Computed values

1. monoclinic CrBiCl$_6$ (C2, No. 5), parallel spin configuration: r2SCAN+rVV10 volume 26.6 Å³/atom
2. rhombohedral PdCo$_4$ (R$\bar{3}$m, No. 166), ferromagnetic order: optB88-vdW magnetic moment 1.39 μB/atom
3. trigonal CsGeO$_6$Cl (P312, No. 149): r²SCAN elastic constant C44 13.81 GPa, Poisson's ratio (Hill average) 0.299, longitudinal speed of sound in a polycrystal 5.193 km/s, transverse speed of sound in a polycrystal 2.781 km/s, elastic Debye temperature 376.9 K
4. rhombohedral Ga$_7$P$_4$As$_3$ (R3m, No. 160): GW (G0W0 from r2SCAN) calculated smallest direct gap 1.911 eV
5. cubic Mo$_3$Ti (Fm$\bar{3}$m, No. 225), under biaxial strain of +3% in the (111) plane, other dimensions fixed: r²SCAN mean distance to the nearest neighbour 2.725 Å, shortest distance from Ti to its first shell of neighbours 2.730 Å, longest distance from Ti to its first shell of neighbours 2.798 Å
6. HfSSe (P63mc), +0.75% uniaxial strain along [1-100]: r2SCAN+rVV10 energy relative to the unstrained cell 0.505 meV/atom, uniaxial stress, positive in tension 0.975 GPa
7. tetragonal AgLiSO$_4$ (I$\bar{4}$, No. 82): vdW-DF bulk modulus 42 GPa
8. α-N (Pa$\bar{3}$, No. 205), at p = 1.5 GPa: LDA volume 14.0 Å³/atom